solid Sr(C9H10BN6)2 (C9H10BN6 has SMILES c1cnn([BH-](n2cccn2)n2cccn2)c1), molecular crystal, space group P21/c, 4 formula units per primitive cell by r2SCAN+rVV10//rev-vdW-DF2 (remark: the same calculation in rev-vdW-DF2 missed its lab check on differences between like compounds) -> electronic energy change on sublimation (no vibrational terms) 170.8 kJ mol⁻¹, Δ$_{sub}$H at 298 K (approximated by static Δ$_{sub}$E − 2RT) 165.9 kJ mol⁻¹
sublimation Os2(C5HF6N2)2(CO)6(s) → Os2(C5HF6N2)2(CO)6(g) (C5HF6N2 has SMILES FC(F)(F)c1cc(C(F)(F)F)[n-]n1), molecular solid, P$\bar{4}$21m, 2 f.u. per primitive cell by r2SCAN+rVV10//rev-vdW-DF2 (remark: the same calculation in rev-vdW-DF2 missed its lab check on differences between like compounds) -> electronic energy change on sublimation (no vibrational terms) 150.0 kJ mol⁻¹, subl. enthalpy (298 K) 145.3 kJ mol⁻¹